DFT results

formula	symmetry	case	theory	remark	result
interstitial H near the interface of SiO2 on Si(001) under 1.5% biaxial compression	-	within amorphous SiO2, 5.7 Å off interface 1, attached to 1 O in charge state q = +1, to 1 Si in charge state q = -1	TASK	one site in one model; shallow levels aren't counted	thermodynamically stable charge state with the Fermi level at the Si valence band maximum 1 e; equilibrium defect charge for the Fermi level at EC of Si -1 e
rock-salt GaN co-doped with 33.3 at.% Zn and 16.7 at.% Nb (cation basis)	-	relaxed lattice parameters and positions (zero stress), one Ga24Zn16Nb8N48 SQS, no configurational averaging	r²SCAN+rVV10	-	cell volume normalised by the number of cation sites 19.94 Å^3
EI fragmentation Co(CO)(NO)(PH3) + e⁻ → [CO]⁺ + Co(NO)(PH3) + 2e⁻ (gas phase)	-	-	CCSD(T)//ωB97X-D3(BJ)	not checked against measurements; some of this molecule's thresholds have a large triples correction	thermodynamic threshold energy at 0 K 15.81 eV
Cl⁻ + GeCl3⁺ ion-pair channel of gas-phase GeCl4 under electron impact	-	-	r²SCAN-D4//ωB97X-D3(BJ)	not checked against measurements	thermodynamic threshold energy at 0 K 8.71 eV
H_i in a-In-Ga-Zn-O (In:Ga:Zn = 1:1:4)	-	156-atom model no. 5	HSE06 (relaxed in HSE06) + transition-state theory with r²SCAN prefactors	a learned potential made the glass; the activation energy is too high, to judge by measurements	common logarithm of the defect's diffusion coefficient in cm² s⁻¹, charge state +1, 100 °C -18.7; common logarithm of the defect's diffusion coefficient in cm² s⁻¹, charge state +1, 200 °C -14.8; common logarithm of the defect's diffusion coefficient in cm² s⁻¹, charge state +1, 300 °C -12.3; common logarithm of the defect's diffusion coefficient in cm² s⁻¹, charge state +1, 400 °C -10.6
gaseous Ni(CO)2(PMe3)⁺	-	doublet, cation of: dicarbonyl(trimethylphosphine)nickel	ωB97X-D3(BJ)	-	shortest center-to-ligand Ni-C distance 1.927 angstrom; maximum centre-to-ligand Ni–C distance 1.941 angstrom; internuclear separation R(Ni–P) 2.284 angstrom; C-Ni-C bond angle 102 degrees; smallest C–Ni–P bond angle 103 degrees; largest carbon–nickel–phosphorus bond angle 155 degrees
the reaction Ta((CH3)3CN)(NH)* → Ta(NH)* + (CH3)3CN* on N-terminated ε-TaN(10-11)	-	-	RPBE//rev-vdW-DF2	this method puts whole depositions too far uphill	ΔrE for separately adsorbed species 0.21 eV
MgCu2-type Al2Sc	-	-	rev-vdW-DF2	not checked against measurements	Gibbs free energy of formation at 200 °C (harmonic approximation) -0.473 eV/atom; Gibbs free energy of formation at 300 °C (harmonic approximation) -0.469 eV/atom; Gibbs free energy of formation at 400 °C (harmonic approximation) -0.464 eV/atom
second transition state in the aqueous cleavage of the Si-H bond of Si(SiH3)(NH2)(OH)-H (a cluster model of silicon with nitrogen) by HF	-	3 further explicit waters, etchant at 1 mol/L, associative path; at this point: Si-H breaks and 3 H transfers	B3LYP-D4/C-PCM	-	length of the Si–H bond to the leaving group 1.671 angstrom; absolute value of the imaginary frequency 828 cm⁻¹
the gas-phase dissociation Ta(O)H⁻ → TaO⁻ + H	-	-	ωB97M-V//ωB97X-D3(BJ)	not checked against measurements	dissociation energy D_0 3.03 eV
Si	Fd-3m, no. 227	B substituting for Si at an extrinsic stacking fault (ESF) on (111), net charge -1, measured from its energy on the bulk site	HSE06 on r²SCAN geometries (VASP)	not checked against measurements	relative energy of the site with local cubic stacking at a distance of 1.2 Å from the middle of the fault 0.010 eV; relative energy of the site with local hexagonal stacking at a distance of 2.0 Å from the middle of the fault 0.038 eV; relative energy of the site with local cubic stacking at a distance of 5.1 Å from the middle of the fault 0.008 eV
dissociation of SiCl(SH) into Si(SH) and Cl in the gas phase	-	-	ωB97M-V//ωB97X-D3(BJ)	not checked against measurements	0 K bond dissociation energy 4.44 eV
the gas-phase dissociative ionization e⁻ + FeCl2 → FeCl + Cl⁺ + 2 e⁻	-	-	ωB97M-V//ωB97X-D3(BJ)	not checked against measurements; a ground state's spin is unsure	thermodynamic threshold energy at 0 K 17.79 eV
wurtzite Al0.67Sc0.33N alloyed with B at 4.17% of the cation sites	-	zero stress, single Al30Sc16B2N48 SQS, homogeneous polarization switching via the nonpolar h-BN-like phase	r²SCAN+rVV10	-	half of the polarisation reversal 2P_s along the c-axis 108.6 μC/cm2; average anion displacement during polarization switching, measured against the cations 1.013 angstrom; mean effective charge of an anion over its switching displacement -3.03 e
CH3CHCH2(ads) on NiAl(110) with Al/Ni termination	-	-	r²SCAN+rVV10//rev-vdW-DF2	the same calculation in rev-vdW-DF2 missed its lab check on binding energies	harmonic Gibbs free energy of adsorption at 10 Pa and 200 °C 0.71 eV; harmonic Gibbs free energy of adsorption at 10 Pa and 300 °C 0.96 eV; harmonic Gibbs free energy of adsorption at 10 Pa and 400 °C 1.21 eV
*CH3CCH → *CH3CC + *H over Ni(111)	-	-	RPBE//rev-vdW-DF2	not checked against measurements	ΔrE for separately adsorbed species 0.31 eV
TiCpCl adsorbed on Al-terminated γ-TiAl(110)	-	-	rev-vdW-DF2	-	Ti-Cl bond length of the adsorbed species 2.48 angstrom
Si:In (Fd-3m, [In] = 9.2×10²⁰ cm⁻³, 1.85% of Si sites)	-	neutral dopant in a -43m configuration, repeated periodically, cell clamped at the dopant-free r2SCAN lattice	DFT (r2SCAN)	not checked against measurements	interatomic distance from In averaged over its first nearest neighbors (1NN) 2.512 angstrom; off-centre displacement of indium 0.00 angstrom; mean undoped-host bond length at the substitution site 2.357 angstrom
α-cristobalite SiO2(101) slab bearing 4.9 single silanols (≡Si-OH) per square nanometer of surface	-	band of the antisymmetric Mo-Cl stretch of Cl bonded to Mo (the higher in wavenumber of 2 such; one mode per cell) at the reacting site before the step O-MoCl4* + NH3 → O-MoCl3(NH2)* + HCl (earlier: MoCl5 binds at O-H and loses Cl as HCl), A_cell = 1.6 nm²	r²SCAN+rVV10	not checked against measurements	integrated IR absorption intensity per cell, polarised along the surface normal 0.3 km/mol
InGaZnO4 (amorphous)	-	O atom (bonded to 2 In, 1 Ga and 1 Zn; 3.19 Å from the defect) at an O vacancy holding two H (charge 0; as two H on metals; the missing O was bonded to 3 In and 1 Zn; nearest metals In at 2.1 Å, In at 2.3 Å, Zn at 2.3 Å, In at 2.4 Å and Zn at 2.9 Å)	HSE06 on r²SCAN geometries	such values missed their lab check; a learned potential made the glass; includes a lasting rearrangement of the glass	C_Q (e²qQ/h) of ¹⁷O -2.88 MHz
bare (110) face of tungsten	-	reaction HfCl4 → HfCl3* + Cl* at a full inhibitor layer of butanal (bound by butanal → C4H7O* + ½ H2; 4.0 per nm²), less one molecule per cell,, slab cell with a surface area of 1.48 nm²	optB88-vdW//r²SCAN+rVV10	not checked against measurements	ΔETS (vs. separated reactants) -1.99 eV; ETS − EIS, with the adsorbed state as initial state (IS) 0.08 eV; inhibitor-induced shift in transition-state energy (inhibited minus uninhibited surface, each at its best site) 0.45 eV; ΔE_rxn (separated reactants → adsorbed products) -2.29 eV
monoclinic (P21/c) ZrO2 with La on 3.12% of the cation sites and Ta on 3.12% of the cation sites	-	stress-free, one quasi-random Zr30LaTaO64 cell	DFT (r2SCAN)	-	mean static relative permittivity at constant strain 20.9; smallest principal static relative permittivity, strain-clamped 17.0; intermediate principal value of the clamped static dielectric tensor 21.9; ε_max^S (static, largest principal value) 23.8
Ag2BiO3	Pnna	r2SCAN structure, axes a < b < c	LAK	its Fermi surface is small, so slight doping could change this greatly	average Fermi velocity 3.41 ×10⁵ m/s
IrAl	Pm-3m	free-standing 0.59 nm diameter [100] nanowire, 6 atoms per repeat, as Al3Ir3	DFT (r2SCAN)	not checked against measurements; magnetic here, unlike the bulk, perhaps spuriously	excess energy with respect to bulk at 0 K 1.590 eV/atom; energy relative to bulk, normalised to the nominal surface area (T = 0 K) 2.78 J m⁻²